Simulation summary

the gas-phase reaction TaF4(OtBu) → TaF4(OH) + Me2C=CH2 by transition-state theory on PBE0-D3(BJ) (remark: not checked against measurements) => log10 of the high-pressure rate constant in s⁻¹ (200 °C) -2.4, log10 of the high-pressure rate constant in s⁻¹ (300 °C) 0.5, log10 of the high-pressure rate constant in s⁻¹ (400 °C) 2.6
the gas-phase reaction V(NtBu)(OiPr)3 → V(NtBu)H(OiPr)2 + Me2CO by transition-state theory on PBE0-D3(BJ) (remark: not checked against measurements) => log10 of the high-pressure rate constant in s⁻¹ (200 °C) -7.0, log10 of the high-pressure rate constant in s⁻¹ (300 °C) -3.3, log10 of the high-pressure rate constant in s⁻¹ (400 °C) -0.7
gas-phase reaction GaH2(OEt) → GaH + EtOH by transition-state theory on ωB97M-V//PBE0-D3(BJ) (remark: not checked against measurements) => log10 of the high-pressure rate constant in s⁻¹ (200 °C) -12.7, log10 of the high-pressure rate constant in s⁻¹ (300 °C) -8.1, log10 of the high-pressure rate constant in s⁻¹ (400 °C) -4.9
gas-phase reaction InMe2(NiPr2) → InMe2(NHiPr) + propene by transition-state theory on ωB97M(2)//PBE0-D3(BJ) (remark: not checked against measurements) => log10 of the high-pressure rate constant in s⁻¹ (200 °C) -17.2, log10 of the high-pressure rate constant in s⁻¹ (300 °C) -11.8, log10 of the high-pressure rate constant in s⁻¹ (400 °C) -8.0
the gas-phase reaction Bi(OiPr)3 → Bi(OH)(OiPr)2 + propene by transition-state theory on ωB97M(2)//PBE0-D3(BJ) (remark: not checked against measurements) => log10 of the high-pressure rate constant in s⁻¹ (200 °C) -13.1, log10 of the high-pressure rate constant in s⁻¹ (300 °C) -8.3, log10 of the high-pressure rate constant in s⁻¹ (400 °C) -4.9
gas-phase reaction SnH3(NiPr2) → SnH3(NHiPr) + propene by transition-state theory on CCSD(T)//PBE0-D3(BJ) (remark: not checked against measurements) => log10 of the high-pressure rate constant in s⁻¹ (200 °C) -15.1, log10 of the high-pressure rate constant in s⁻¹ (300 °C) -10.1, log10 of the high-pressure rate constant in s⁻¹ (400 °C) -6.6
gas-phase reaction InMe2(OiPr) → InMe2(OH) + propene by transition-state theory on ωB97M-V//PBE0-D3(BJ) (remark: not checked against measurements) => log10 of the high-pressure rate constant in s⁻¹ (200 °C) -14.3, log10 of the high-pressure rate constant in s⁻¹ (300 °C) -9.4, log10 of the high-pressure rate constant in s⁻¹ (400 °C) -5.9
gas-phase reaction Zn(iPr)2 → ZnH(iPr) + propene by transition-state theory on ωB97M-V//PBE0-D3(BJ) (remark: not checked against measurements) => log10 of the high-pressure rate constant in s⁻¹ (200 °C) -7.6, log10 of the high-pressure rate constant in s⁻¹ (300 °C) -3.9, log10 of the high-pressure rate constant in s⁻¹ (400 °C) -1.3
gas-phase reaction La(OtBu)3 → La(OH)(OtBu)2 + Me2C=CH2 by transition-state theory on CCSD(T)//PBE0-D3(BJ) (remark: not checked against measurements) => log10 of the high-pressure rate constant in s⁻¹ (200 °C) -17.0, log10 of the high-pressure rate constant in s⁻¹ (300 °C) -11.6, log10 of the high-pressure rate constant in s⁻¹ (400 °C) -7.9
gas-phase reaction GaCl2(OtBu) → GaCl2(OH) + Me2C=CH2 by transition-state theory on CCSD(T)//PBE0-D3(BJ) (remark: not checked against measurements) => log10 of the high-pressure rate constant in s⁻¹ (200 °C) -11.7, log10 of the high-pressure rate constant in s⁻¹ (300 °C) -7.2, log10 of the high-pressure rate constant in s⁻¹ (400 °C) -4.0
gas-phase reaction Hf(NEt2)(OMe)3 → HfH(OMe)3 + EtN=CHMe by transition-state theory on r2SCAN-D4//PBE0-D3(BJ) (remark: not checked against measurements; the saddle lies below the separated products) => log10 of the high-pressure rate constant in s⁻¹ (200 °C) -4.5, log10 of the high-pressure rate constant in s⁻¹ (300 °C) -1.5, log10 of the high-pressure rate constant in s⁻¹ (400 °C) 0.7
gas-phase reaction CoHBr → Co + HBr by transition-state theory on ωB97M-V//PBE0-D3(BJ) (remark: not checked against measurements) => log10 of the high-pressure rate constant in s⁻¹ (200 °C) -12.5, log10 of the high-pressure rate constant in s⁻¹ (300 °C) -8.0, log10 of the high-pressure rate constant in s⁻¹ (400 °C) -4.9
gas-phase reaction Ta(nPr)F4 → TaHF4 + propene by transition-state theory on ωB97M-V//PBE0-D3(BJ) (remark: not checked against measurements; the saddle lies below the separated products) => log10 of the high-pressure rate constant in s⁻¹ (200 °C) -1.4, log10 of the high-pressure rate constant in s⁻¹ (300 °C) 1.1, log10 of the high-pressure rate constant in s⁻¹ (400 °C) 2.9
the gas-phase reaction SiCl3(NiPr2) → SiCl3(NHiPr) + propene by transition-state theory on ωB97M-V//PBE0-D3(BJ) (remark: not checked against measurements) => log10 of the high-pressure rate constant in s⁻¹ (200 °C) -17.8, log10 of the high-pressure rate constant in s⁻¹ (300 °C) -12.3, log10 of the high-pressure rate constant in s⁻¹ (400 °C) -8.4
gas-phase reaction PH2(NMe2) → PH3 + MeN=CH2 by transition-state theory on CCSD(T)//PBE0-D3(BJ) (remark: not checked against measurements) => log10 of the high-pressure rate constant in s⁻¹ (200 °C) -21.2, log10 of the high-pressure rate constant in s⁻¹ (300 °C) -15.2, log10 of the high-pressure rate constant in s⁻¹ (400 °C) -10.9
gas-phase reaction Si(OMe)3(OtBu) → Si(OH)(OMe)3 + Me2C=CH2 by transition-state theory on r2SCAN-D4//PBE0-D3(BJ) (remark: not checked against measurements) => log10 of the high-pressure rate constant in s⁻¹ (200 °C) -9.0, log10 of the high-pressure rate constant in s⁻¹ (300 °C) -4.9, log10 of the high-pressure rate constant in s⁻¹ (400 °C) -2.1
gas-phase reaction Li(OEt) → Li(OH) + C2H4 by transition-state theory on ωB97M-V//PBE0-D3(BJ) (remark: not checked against measurements) => log10 of the high-pressure rate constant in s⁻¹ (200 °C) -13.4, log10 of the high-pressure rate constant in s⁻¹ (300 °C) -8.7, log10 of the high-pressure rate constant in s⁻¹ (400 °C) -5.3
gas-phase reaction Sn(OEt)4 → Sn(OH)(OEt)3 + C2H4 by transition-state theory on ωB97M(2)//PBE0-D3(BJ) (remark: not checked against measurements) => log10 of the high-pressure rate constant in s⁻¹ (200 °C) -14.0, log10 of the high-pressure rate constant in s⁻¹ (300 °C) -9.0, log10 of the high-pressure rate constant in s⁻¹ (400 °C) -5.5
gas-phase reaction SiMe2(NMe2)2 → SiHMe2(NMe2) + MeN=CH2 by transition-state theory on ωB97M(2)//PBE0-D3(BJ) (remark: not checked against measurements) => log10 of the high-pressure rate constant in s⁻¹ (200 °C) -23.9, log10 of the high-pressure rate constant in s⁻¹ (300 °C) -17.4, log10 of the high-pressure rate constant in s⁻¹ (400 °C) -12.9
gas-phase reaction Zr(iBu)Cl3 → ZrHCl3 + Me2C=CH2 by transition-state theory on ωB97M(2)//PBE0-D3(BJ) (remark: not checked against measurements; the saddle lies below the separated products) => log10 of the high-pressure rate constant in s⁻¹ (200 °C) 1.7, log10 of the high-pressure rate constant in s⁻¹ (300 °C) 3.7, log10 of the high-pressure rate constant in s⁻¹ (400 °C) 5.1
the gas-phase reaction AlH2(tBu) → AlH3 + Me2C=CH2 by transition-state theory on PBE0-D3(BJ) (remark: not checked against measurements) => log10 of the high-pressure rate constant in s⁻¹ (200 °C) 0.3, log10 of the high-pressure rate constant in s⁻¹ (300 °C) 2.5, log10 of the high-pressure rate constant in s⁻¹ (400 °C) 4.0
gas-phase reaction Be(OEt)2 → BeH(OEt) + MeCHO by transition-state theory on CCSD(T)//PBE0-D3(BJ) (remark: not checked against measurements; the saddle lies below the separated products) => log10 of the high-pressure rate constant in s⁻¹ (200 °C) -8.2, log10 of the high-pressure rate constant in s⁻¹ (300 °C) -4.4, log10 of the high-pressure rate constant in s⁻¹ (400 °C) -1.7
gas-phase reaction Lu(NMe2)3 → LuH(NMe2)2 + MeN=CH2 by transition-state theory on ωB97M(2)//PBE0-D3(BJ) (remark: not checked against measurements; the saddle lies below the separated products) => log10 of the high-pressure rate constant in s⁻¹ (200 °C) -1.3, log10 of the high-pressure rate constant in s⁻¹ (300 °C) 2.3, log10 of the high-pressure rate constant in s⁻¹ (400 °C) 4.8
gas-phase reaction HfCpEt3 → HfCpHEt2 + C2H4 by transition-state theory on PBE0-D3(BJ)//ωB97M-V (remark: not checked against measurements; the saddle lies below the separated products) => log10 of the high-pressure rate constant in s⁻¹ (200 °C) -1.7, log10 of the high-pressure rate constant in s⁻¹ (300 °C) 0.7, log10 of the high-pressure rate constant in s⁻¹ (400 °C) 2.5